According to PBEsol against the same mixture, Co2LiGe (#225) (compare: mixture) has an E(compound) − E(competing-phase mixture) in PBEsol of -2 meV/atom.
At the PBEsol against the same mixture level, Ru2BaSb2 (#139) (compare: mixture) shows an E(compound) − E(competing-phase mixture) in PBEsol of 60 meV/atom.
According to PBEsol against the same mixture, β-Ni3Sb (Fm-3m) (compare: mixture) has an E(compound) − E(competing-phase mixture) in PBEsol of 23 meV/atom.
At the PBEsol against the same mixture level, AuLi2Sb (#216) (compare: mixture) shows an E(compound) − E(competing-phase mixture) in PBEsol of -22 meV/atom.